Simulation summary

compound  space group  system  theory  ³⁵Cl quadrupole coupling constant [MHz]  Voronoi spin population of the atom [electrons]
4H-SiC  P63mc  Cl on C's site next to Ti on Si's site, 4H polytype, charge -1, spin 1, on the quasi-cubic site of C and the quasi-cubic site of Si, about Cs symmetry, nucleus: Cl with 2 Si at 2.22 Å and 1 Ti at 2.37 Å, part of the defect, 2.37 Å from the atom with the most spin  r2SCAN on HSE06 geometries  20.9  0.079